DFT results

Compound	Symmetry	System	Method	Result
scandium tantalum oxide (ScTaO4)	P2/m, #10	-	MACE-MPA-0+D3(BJ) (machine-learned potential)	minimum optical phonon frequency ω_min at the Γ point (imaginary modes negative) 115.2 cm^-1
ordered Mg0.5Cd0.5S0.5Se0.5	Pmn21, #31	(100)-oriented surface, slab thickness = 6.2 Å	DFT-PBEsol	conduction band minimum below the vacuum level 3.67 eV